Computed values

Crystal  Space group  Case  Method  Result
BaSrAg6In  No. 156  -  GGA-PBEsol  E_form -0.19 eV per atom
AgBiW2O8  C2/m  neutral H interstitial, 24-atom cell  r²SCAN  total spin moment per cell 1 μB